{"formula": "C₈H₂₀Cu₂I₂N₄S₄", "sg": "P1̄", "case": "at 2 GPa", "xc": "r2SCAN+D3(BJ)", "remark": "doubtful", "mh* (harmonic average over directions) [m₀]": 5.426}
{"formula": "Ba₂Ga₇Sn", "sg": "P4̄m2", "xc": "PET-OMat-S (machine-learned potential)", "lowest optical phonon frequency at Γ (imaginary shown as negative) [cm-1]": 48.19}